Simulation summary

Calculations on In₂Ga₇ in #162 with DFT (r2SCAN) yield a states at the Fermi level per eV per atom of its element (In 5s) of 0.087, a states at the Fermi level per eV per atom of its element (In 5p) of 0.24, a states at the Fermi level per eV per atom of its element (Ga 4s) of 0.082 and a states at the Fermi level per eV per atom of its element (Ga 4p) of 0.28.
Calculations on Ti₄AlC₃ in #194 with DFT (r2SCAN) yield a states at the Fermi level per eV per atom of its element (Ti 3d) of 0.39, a states at the Fermi level per eV per atom of its element (Al 3p) of 0.14 and a states at the Fermi level per eV per atom of its element (C 2p) of 0.028.
Calculations on Fe5Rh2Pd2 in C2/m with DFT (r2SCAN) yield a states at the Fermi level per eV per atom of its element (Fe 3d) of 0.69, a states at the Fermi level per eV per atom of its element (Rh 4d) of 0.61 and a states at the Fermi level per eV per atom of its element (Pd 4d) of 0.34.
With DFT (r2SCAN), we obtain for HfTiCu2Si4 in P4mm a states at the Fermi level per eV per atom of its element (Hf 5d) of 0.75, a states at the Fermi level per eV per atom of its element (Ti 3d) of 0.97, a states at the Fermi level per eV per atom of its element (Cu 3d) of 0.14 and a states at the Fermi level per eV per atom of its element (Si 3p) of 0.24.
Calculations on Rh₂NbIn in #225 with DFT (r2SCAN) yield a states at the Fermi level per eV per atom of its element (Rh 4d) of 0.96, a states at the Fermi level per eV per atom of its element (Nb 4d) of 1.32, a states at the Fermi level per eV per atom of its element (In 5s) of 0.018 and a states at the Fermi level per eV per atom of its element (In 5p) of 0.27.
Calculations on Sr₂CaGaO in #123 with r2SCAN+rVV10 yield a states at the Fermi level per eV per atom of its element (Sr 4d) of 0.29, a states at the Fermi level per eV per atom of its element (Ca 3d) of 0.20, a states at the Fermi level per eV per atom of its element (Ga 4s) of 0.012, a states at the Fermi level per eV per atom of its element (Ga 4p) of 0.71 and a states at the Fermi level per eV per atom of its element (O 2p) of 0.007.
Calculations on Hf2Zr3Zn3 in Immm with DFT (r2SCAN) yield a states at the Fermi level per eV per atom of its element (Hf 5d) of 0.68, a states at the Fermi level per eV per atom of its element (Zr 4d) of 0.68 and a states at the Fermi level per eV per atom of its element (Zn 3d) of 0.009.
Calculations on Ti₆PtGa in #200 with DFT (r2SCAN) yield a states at the Fermi level per eV per atom of its element (Ti 3d) of 1.23, a states at the Fermi level per eV per atom of its element (Pt 5d) of 0.19, a states at the Fermi level per eV per atom of its element (Ga 4s) of 0.027 and a states at the Fermi level per eV per atom of its element (Ga 4p) of 0.19.